{"compound": "Al1 N1 O1 Zn1", "space_group": "Pmc2_1, orthorhombic", "system": "zinc vacancy", "method": "r2SCAN with HSE06 band edges", "number of unpaired electrons in the +3 charge state": 1, "number of unpaired electrons in the +2 charge state": 0.00, "number of unpaired electrons in the 0 charge state": 2, "number of unpaired electrons in the -1 charge state": 1, "number of unpaired electrons in the -2 charge state": 0.00}
{"compound": "Ca1 O3 Sn1", "space_group": "Pnma, orthorhombic", "system": "interstitial calcium", "method": "r2SCAN with HSE06 band edges", "remark": "further charges may be stable", "number of unpaired electrons in the +2 charge state": 0.00, "number of unpaired electrons in the +1 charge state": 1}
{"compound": "Tl3VSe4", "space_group": "I-43m", "system": "Br on Se's site", "method": "r2SCAN+rVV10 with HSE06 band edges", "number of unpaired electrons in the +1 charge state": 0.00, "number of unpaired electrons in the 0 charge state": 1}
{"compound": "Se2 Si1", "space_group": "P2_1/c, monoclinic", "system": "arsenic at the silicon position, 4e (0.36, 0.2, 0.36)", "method": "r2SCAN+rVV10 with HSE06 band edges", "number of unpaired electrons in the +1 charge state": 0.00, "number of unpaired electrons in the 0 charge state": 1, "number of unpaired electrons in the -1 charge state": 0.00}
{"compound": "InAlN2", "space_group": "Pna21", "system": "Al vacancy", "method": "r2SCAN with HSE06 band edges", "remark": "further charges may be stable", "number of unpaired electrons in the -3 charge state": 0.00}
{"compound": "Ba1 Hf1 O8 P2", "space_group": "P-3m1, trigonal", "system": "oxygen vacancy, 2d site at (1/3, 2/3, 0.06)", "method": "r2SCAN with HSE06 band edges", "remark": "further charges may be stable; The perfect crystal gains by a distortion that a defect or a carrier set off in another calculation, so it is probably unstable at 0 K, and these numbers are for the undistorted form; From another starting structure this defect rearranged the whole cell, so a lower form exists, its energies are upper limits, and its levels may be wrong", "number of unpaired electrons in the +2 charge state": 0.00, "number of unpaired electrons in the +1 charge state": 1, "number of unpaired electrons in the 0 charge state": 0.00}
{"compound": "baddeleyite (ZrO2)", "system": "aluminum at the zirconium position", "method": "r2SCAN with HSE06 band edges", "remark": "further charges may be stable", "number of unpaired electrons in the +2 charge state": 1, "number of unpaired electrons in the 0 charge state": 1, "number of unpaired electrons in the -1 charge state": 0.00}
{"compound": "MgAl2TiO6", "space_group": "R3", "system": "O vacancy, site 9b at 0.06 0.7 0.28", "method": "r2SCAN with HSE06 band edges", "remark": "further charges may be stable", "number of unpaired electrons in the +2 charge state": 0.00, "number of unpaired electrons in the +1 charge state": 1, "number of unpaired electrons in the 0 charge state": 0.00}
{"compound": "Ge1 S1 Se1", "space_group": "P2_1/c, monoclinic", "system": "nitrogen at the selenium position", "method": "r2SCAN+rVV10 with HSE06 band edges", "number of unpaired electrons in the 0 charge state": 1, "number of unpaired electrons in the -1 charge state": 0.00}
{"compound": "As1 Au1 O4", "space_group": "C2/c, monoclinic", "system": "fluorine at the oxygen position, 8f site, fractional coordinates 0.02, 0.23, 0.07", "method": "r2SCAN with HSE06 band edges", "number of unpaired electrons in the +1 charge state": 0.00, "number of unpaired electrons in the 0 charge state": 1, "number of unpaired electrons in the -1 charge state": 0.00}
{"compound": "Li2CdSiS4", "space_group": "Pmn21", "system": "In on Cd's site", "method": "r2SCAN with HSE06 band edges", "number of unpaired electrons in the +1 charge state": 0.00, "number of unpaired electrons in the 0 charge state": 1, "number of unpaired electrons in the -1 charge state": 0.00}
{"compound": "Föppl-structure Li2O2", "system": "sulfur at the oxygen position", "method": "r2SCAN with HSE06 band edges", "remark": "further charges may be stable", "number of unpaired electrons in the +2 charge state": 0.00, "number of unpaired electrons in the +1 charge state": 1, "number of unpaired electrons in the 0 charge state": 0.00}